Calculated properties

Compound  Space group  Case  Method  Remark  Result
La$_{4}$CuZn(110)  P4/mmm  5.2 Å thick film  r2SCAN  -  mean distance to the nearest neighbour 3.001 Å; distance between the film's outermost nuclei 2.767 Å; shortest distance between two atoms 2.848 Å
CrIr$_{2}$Rh  Ama2  iron atom occupying a rhodium lattice site, substitution level 1/8  SevenNet-l3i5 (machine-learned potential)  -  substitution energy 0.36 eV
PtCoO2  R-3m  Be substituting for Pt, 1 in 7  MS0  doubtful: it includes the strain energy of another functional's geometry  substitution energy -1.03 eV
ordered In$_{0.25}$Ga$_{0.75}$P$_{0.25}$As$_{0.75}$(11$\bar{2}$0)  R3m  4.0 Å thick film  AM05  -  calculated smallest direct gap 1.928 eV
WPt$_{6}$Ag  P4/mmm  -  r2SCAN  -  lattice constant a 3.984 Å; lattice constant c 7.778 Å
Ta$_{5}$Si$_{3}$ (pentatantalum trisilicide)  Fmmm  cobalt atom occupying a silicon lattice site (site 1 of 3), substitution level 1/12  HSE06  -  density of states within about 0.4 eV of the Fermi level 0.286 states/eV per atom
K$_{3}$H$_{2}$F  Immm  selenium atom occupying a fluorine lattice site, substitution level 1/5  PBEsol  -  substitution energy 5.17 eV
Ca$_{4}$Ag$_{4}$BiSb$_{3}$  Pm  -  PBEsol  -  formation energy -0.68 eV per atom